Calculated properties

Within DFT (PBEsol), CaGeH4 (P-6m2) is found to have a computed band gap of 0.00 eV.